Simulation summary

the aqueous oxidation of the Si-Si bond of Si(OH)3-SiH2OH (a cluster model of silicon) by peracetic acid, 3 further explicit waters, etchant at 1 mol/L, multistep oxidation
functional: ωB97M-V/C-PCM//B3LYP-D4
remark: this method missed its lab check; a lower path may exist
Gibbs energy of activation at 25 °C taken as the largest increase from the reactants or any preceding minimum: 98.2 kJ mol⁻¹
log₁₀(k_TST/s⁻¹) per bond (25 °C, [etchant] = 1 M): -4.4

reaction Ta((CH3)3CN)(N(CH3)2)2(NH2)* → Ta((CH3)3CN)(N(CH3)2)2(NH)* + H* on N-terminated ε-TaN(10-11)
functional: r2SCAN+rVV10//rev-vdW-DF2
remark: the same calculation in rev-vdW-DF2 missed its lab check
reaction barrier measured from the adsorbed reactant: 1.10 eV

loss of one Cl atom from adsorbed CH3Cl to the surface, forming CH3* and Cl*, on Al-terminated NiAl(100)
functional: RPBE//rev-vdW-DF2
remark: not checked against measurements
ΔE_rxn (species adsorbed separately): -2.55 eV

amorphous SiO2 layer between (0001)-oriented ruthenium electrodes with an additional 1.1 oxygen atoms per square nanometre, O atom (bonded to 1 Nb at 1.98 Å and 3 Ru at 2.14 to 2.20 Å; bonded to the added Nb; 1.5 Å outside the electrode's outer plane) at Nb on Si's site (2.5 Å into the amorphous SiO2 from the electrode's outer plane) in a stack
functional: LAK ΔSCF on r2SCAN geometries
remark: atoms' shifts narrowly missed their lab check; one small model of the interface
O 1s BE shift vs. the same atom without the defect: -0.08 eV

bare Ta(110), Cl atom (bonded to 3 Ta of the surface) of the adsorbed product of the step HfCl4 → HfCl3* + Cl*, coverage 0.81 per nm²
functional: r2SCAN ΔSCF on r2SCAN+rVV10 geometries
remark: its lab check passed, but had no case like this; the product may have lower forms
Cl 2p3/2 binding energy (referenced to the Fermi level, calibrated to one measured line): 199.73 eV

diamond cubic Si (Fd-3m), Zn on Si's site next to Zn on Si's site, in its lowest form at each charge
functional: DD-r2SCAN
relaxation volume of the defect with charge -2, electron chemical potential at the VBM: 5.9 Å^3
ΔV_rel (q = -2, EF = EC): 11.3 Å^3
gradient of formation energy against tensile biaxial strain, (001) plane, charge -2, p-type limit (EF at VBM): -46 meV/%
rate of change of the formation energy with uniaxial-stress tensile strain along [110], q = -2, Fermi energy at the valence band edge, lowest value over orientations: -69 meV/%
max ∂E_form/∂ε for [110] uniaxial stress, tension positive, maximum taken over orientations, charge state q = -2, εF = VBM: 27 meV/%

Bi3/Ir(111), most stable structure located, not reacted with the substrate
functional: r2SCAN+rVV10
remark: this method missed its lab check
binding energy per atom relative to isolated adatoms (positive = bound): -0.10 eV
E_(N−1) + E1 − EN (adsorbed clusters and isolated adatom): -0.20 eV
mean adsorption energy per atom relative to free atoms (positive = exothermic): 4.29 eV

atomic O adsorbed on Ru(10-15) precovered with 0.6 cymene per nm², 1.69 nm² cell, cymene: p-cymene
functional: rev-vdW-DF2
remark: this method missed its lab check on clean surfaces; the search may have missed a lower arrangement of the layer; the clean surface's cell may differ in width
shift in adsorption energy vs. the clean surface (positive if weaker): -0.03 eV

barium-doped tetragonal HfO2 (space group P42/nmc) with Ba on 6.25% of its cation sites and compensating vacancies on 3.12% of its O sites, on a (001) polar-phase template at -2% epitaxial strain, in its own energetically favored orientation, one Hf30Ba2O62 quasirandom configuration
functional: HSE06 on r2SCAN+rVV10 geometries
remark: the same calculation in r2SCAN+rVV10 missed its lab check; the tetragonal cell is distorted, and is tetragonal only on average
film energy relative to the polar orthorhombic phase (Pca2_1) film: -3.1 meV per formula unit

reaction Si3H8* + Br* → SiH3SiH2SiH2* + HBr* on Si/Ti-terminated C54-TiSi2(131) (axes a < b < c)
functional: RPBE//rev-vdW-DF2
remark: the saddle has no imaginary mode on a rigid slab; close to its periodic image, so may depend on the cell's size
activation energy relative to the separately adsorbed reactants: 2.10 eV

m-zirconia, Sr_Zr defect, total magnetic moment 2 μB for q = +2 and 1 μB for q = +1, metastable configuration at q = +1
functional: HSE06
remark: the same atoms are lower as another defect; from an extrapolated curve; such values missed their lab check
Franck–Condon relaxation energy in charge state +2 after a vertical transition from charge state +1: 1.16 eV
Huang-Rhys parameter for charge state +2, from the relaxed geometry of charge state +1: 30

interfacial N dangling bond backed by three Ga, with F added, in Si3N4 on the polar faces of Al0.25Ga0.75N, Si3N4/Al0.25Ga0.75N interface 2, nitrogen-polar (000-1) orientation of the Al0.25Ga0.75N, 1.0 Å into the Al0.25Ga0.75N
functional: HSE06
remark: one site in one model; shallow levels aren't counted; a lower structure may be missing; the passivant doesn't stay bonded at the defect; the defect moves or rebonds away from this site; a nearby site is lower; a lower state of another sort isn't counted; its depth differs with its charge
equilibrium trap charge state with the Fermi level at Ev of Al0.25Ga0.75N: 0.00 e
stable charge state at the CBM of Al0.25Ga0.75N: -2 e

Mn-doped rocksalt ZnO with 33.3% of the cation sites substituted, zero external stress, random alloy modelled by one Zn32Mn16O48 SQS
functional: LDA
remark: the same calculation in r2SCAN+rVV10 missed its lab check; an electronic state is unsure; a structure has almost no gap, so the k-mesh may be too coarse
energy relative to the wurtzite-type (B4) structure: 150.8 meV per formula unit

a single W adatom on two layers of pseudomorphic Ag on Pt(111)
functional: RPBE
remark: not checked against measurements; the added element's arrangement is assumed
minimum activation energy for surface diffusion by hopping: 0.035 eV

the reaction Si(CH3)(N(C(CH3)(NCH3))(CH3))* → Me-amd* + SiCH3* on Co(0001), Me-amd: N,N'-dimethylacetamidinate
functional: RPBE//rev-vdW-DF2
reaction barrier measured from the adsorbed reactant: 0.23 eV

reaction Al(Me-amd)I* → AlI* + Me-amd* on Al-terminated Ni2Al3(10-11), Me-amd: N,N'-dimethylacetamidinate
functional: harmonic transition-state theory on RPBE//rev-vdW-DF2
log₁₀ of the forward rate constant kf (s⁻¹) at 200 °C: 8.2
log₁₀ of the forward rate constant kf (s⁻¹) at 300 °C: 9.3
log₁₀ of the forward rate constant kf (s⁻¹) at 400 °C: 10.0
log10(k_rev/s⁻¹) at 300 °C, per site at unit coverages: 2.6

isolated slab with 6 metal-atom layers built from bulk P21/c HfO2 in the (111) orientation, bare slab, 2 Y_Hf + 1 V_O per 49 Å² cell, Y in the topmost cation layer
functional: one-shot HSE06 on r2SCAN+rVV10 orbitals and geometries
remark: not checked against measurements; the k-mesh can miss a band edge
E_vac − E_VBM at the surface closest to the dopants: 7.42 eV
IE (face away from the dopants): 7.73 eV
depth of the conduction band minimum below the vacuum level of the face near the dopants: 1.88 eV
electron affinity of the far surface: 2.19 eV
calculated E_gap (counting any surface states): 5.54 eV

rutile SnO2 (P42/mnm), Ta on Sn's site next to Zn on Sn's site, charge +1, spin 1, about C1 symmetry, nucleus: O with 2 Sn at 2.15 to 2.16 Å and 1 Zn at 2.31 Å, with the most spin
functional: PBEsol on HSE06 geometries
remark: not a gapped ground state in this method
a_iso(¹⁷O): -10.8 MHz
¹⁷O anisotropic HFCC A_aniso (A∥ = A_iso + 2A_aniso): -42.5 MHz
¹⁷O nuclear quadrupole coupling e²Qq/h: -6.26 MHz
integrated spin magnetization in the atom's Voronoi volume: 0.603 electrons

zinc-blende gallium phosphide (F-43m), Si_Ga-V_Ga, charge 0, spin 1, about Cs symmetry, nucleus: P with 4 Ga at 2.36 to 2.39 Å, 3.85 Å from the atom with the most spin, mean of 2 alike
functional: HSE06
remark: the isotropic part lacks core polarization
³¹P A-tensor principal component of least magnitude: 12.3 MHz
intermediate-magnitude principal value of the ³¹P hyperfine tensor: 12.8 MHz
strongest principal phosphorus-31 hyperfine coupling: 36.3 MHz

Mn on the Co site at the Σ9 (221)[1-10] symmetric tilt GB in CaF₂-type CoSi2, 0.79 solute atoms/nm²
functional: LDA + Landauer transport
remark: the same calculation in r2SCAN missed its lab check on pure metals' clean boundaries; a lower, rearranged form isn't counted; what a magnetic solute adds depends strongly on the functional; the functionals differ on the solute's moment; may not be converged; its magnetic state is unsure
spin-up resistance-area product: 3.35 fΩ m²
spin-down specific resistance: 3.35 fΩ m²

OH-terminated α-cristobalite SiO2(101) with 4.9 single Si-OH groups per nm², band of the bend of OH bonded to Si (mixed with the Si-O stretch of OH bonded to Si; motion of the slab's own bonds; the higher in wavenumber of 2 such; 2 modes per cell) at the reacting site after the step O-SiMe3* + MoO2Cl2 → O-MoO2Cl* + SiMe3Cl (earlier: SiMe3(NMe2) binds at O-H and loses NMe2 as HNMe2), lateral cell size 1.6 nm²
functional: r2SCAN+rVV10
remark: such values missed their lab check in r2SCAN+rVV10; the product may have lower forms
lowest harmonic normal-mode frequency within the band: 984 1/cm
harmonic wave number of the uppermost mode in the band: 998 1/cm
harmonic IR band position for out-of-plane polarization: 994 1/cm
harmonic vibrational frequency (E ∥ surface): 985 1/cm

AlN(0001), with three F for every four top Al atoms, surface F atom (bonded to Al, and to B of the adsorbate; level with the adsorbate-free surface's top heavy atom) beside intact adsorbed BCl3, coverage 1.00 per nm²
functional: PBEsol ΔSCF on r2SCAN+rVV10 geometries
remark: its lab check passed, but had no case like this; the slab has an unscreened polarization field; the slab's own field lowers the top's lines by roughly 0.55 eV against the substrate's; a bond of the surface opens
BE(F 1s) relative to E_vac of the surface prior to adsorption (single-line experimental calibration): 694.06 eV

β-Si3N4(0001) slab with 6.0 NH2 and 6.0 NH surface sites per nm², reaction Ga-N-H* + TiCl4 → Ga-N-TiCl3* + HCl (next cycle's ligand exchange; following N-H* + GaMe3 → N-GaMe2* + CH4 and then N-GaMe2* + NH3 → N-GaMe(NH2)* + CH4 and then N-GaMe(NH2)* + NH3 → N-Ga(NH2)2* + CH4; the grafted Ga is bonded to one N and one NH2 of the surface), periodic cell with a 1.50 nm² cross section
functional: HSE06-D3(BJ)//r2SCAN+rVV10
remark: not checked against measurements
binding energy of the reactant to the surface (negative if bound): -2.19 eV
E_rxn (non-interacting reactants to non-interacting products): -0.32 eV
final-state energy with the by-product desorbed, referenced to the isolated reactants (best site found): -0.95 eV
pre-desorption reaction energy E_rxn (vs. separated reactants): -1.44 eV
ΔE_des (gaseous product): 1.12 eV

amorphous Si2N2O network, reaction Si-N + CH3OH → Si-OCH3 + H-N of one molecule with one Si-N bond, for one 1.74 Å Si–N linkage singled out for a low-lying reaction product, its attacked Si joined to 1 O and 3 N and its outgoing N bridging 3 Si at 115° and 121° to the linkage
functional: transition-state theory on r2SCAN+rVV10
remark: not checked against measurements; a learned potential made the glass; other bonds change too; may be several orders of magnitude too high; the attacked bond doesn't fully break; no tunnelling or back reaction
log10 of the number of reactions per bond per second at 25 °C when equilibrated with the gas at 1 bar: -23.3

polar o-Hf0.5Zr0.5O2 with 6.25% of the cations replaced by Sn, (111) film, -2% biaxial strain, Hf15Zr15Sn2O64 SQS cell, homogeneous polarization switching with polar and spacer layers interchanged
functional: HSE06 on r2SCAN+rVV10 geometries
calculated E_gap (at the transition state): 5.56 eV

amorphous multicomponent oxide with In, Ga and Zn cations in a mole ratio of 4:1:1, O atom (bonded to 2 In and 1 Ga; 3.15 Å from the defect) at an O vacancy holding one H (charge +1; as H on metal; the missing O was bonded to 3 In; nearest metals In at 2.1 Å, In at 2.2 Å, In at 2.9 Å, In at 3.7 Å and In at 3.7 Å)
functional: r²SCAN
remark: not checked against measurements; a learned potential made the glass; without the cell's charged background, about 0.2 eV higher per unit of positive charge; with the core hole its sign may differ
O 1s BE shift (initial state only) vs. mean O BE of the defect-free film: -0.47 eV
O 1s binding energy shift in the initial-state approximation, relative to the same atom without the defect: -0.03 eV

regular Si–O bond near the interface between amorphous SiO2 and amorphous Al2O3 on top of it, 0.4 Å into the amorphous Al2O3 from interface 1, total charge 0, reaction: Si-O + H2 → Si-H + H-O
functional: r2SCAN+rVV10
remark: one path at one site in one model; more than one step, with one saddle converged; not checked against measurements
activation energy of the forward reaction: 3.03 eV
energy of the transition state relative to the final state: 2.18 eV

amorphous Ta3N5 network, one He atom, lowest-energy interstitial site of one cell, centre 2.39 Å from the nearest pristine host atom, shortest contact with the host He···N 2.46 Å
functional: PBE0-D3(BJ) on r2SCAN+rVV10 geometries
remark: not checked against measurements; a learned potential made the glass; bonds of the glass change; counted from a lower form of the glass
E_sol (vs. free gas, < 0 if bound): 0.28 eV

a 6-atom Cu cluster on 4H-SiC(0001), with one H on each top Si atom, lowest form found, unreacted with the surface
functional: PBEsol
remark: the same calculation in r2SCAN+rVV10 missed its lab check; rests on an intact structure that is metastable against reacting with the surface
binding energy per atom relative to isolated adatoms (positive = bound): 1.25 eV

amorphous Al2O3 on an amorphous InGaZnO4 substrate, O atom (bonded to 3 Al at 1.77 to 1.95 Å; 2.9 Å from the defect's centre; 2.7 Å into the amorphous Al2O3 from the interface) at an O vacancy with added S (charge 0; 5.3 Å into the amorphous Al2O3 from the interface) in a stack
functional: PBEsol ΔSCF on HSE06 geometries
remark: atoms' shifts narrowly missed their lab check; one small model of the interface
O 1s core-level shift with respect to the mean binding energy in the interior of a-Al2O3 without the defect: -0.39 eV
initial-state contribution to the O 1s core-level shift relative to the mean line position inside defect-free amorphous Al2O3: -0.25 eV
O 1s final-state shift, referenced to the mean peak position in the interior of the pristine amorphous Al2O3: -0.14 eV

rutile titanium dioxide, Tc_Ti defect, spin state with total moment 1 μB for defect charge +2 and 2 μB for defect charge +1
functional: DD-r2SCAN
remark: depends on the cell's size; the host also self-traps holes; such values missed their lab check
vertical transition energy for radiative hole capture, initial charge state +1: 0.52 eV
vertical optical transition energy for hole ionization at q = +2: 2.29 eV

a-InZnO (In:Zn = 1:3), In atom (bonded to 4 O; to 5 O without the defect; 2.14 Å from the defect) at an O vacancy (charge 0; the missing O was bonded to 1 In and 3 Zn; nearest metals Zn at 1.5 Å, Zn at 1.5 Å, In at 2.1 Å, Zn at 2.5 Å and Zn at 3.0 Å)
functional: r²SCAN
remark: not checked against measurements; a learned potential made the glass; it may ionize in a larger cell; with the core hole its sign may differ
In 1s BE shift (initial state only) vs. mean In BE of the defect-free film: 0.08 eV
In 1s binding energy shift in the initial-state approximation, relative to the same atom without the defect: 0.42 eV